{"formula": "Al2FeCa2Si3O13", "sg": "P2_1/m", "xc": "r2SCAN+U", "hole mass (at 10° from a) [m_e]": 23, "hole mass (at 10° from the normal to the ab plane) [m_e]": 34}
{"formula": "FePSe", "sg": "P2_1/c", "xc": "r²SCAN", "hole mass (along b) [m_e]": 2.2, "hole mass (at 2° from a) [m_e]": 3.5, "hole mass (at 2° from the normal to the ab plane) [m_e]": 10}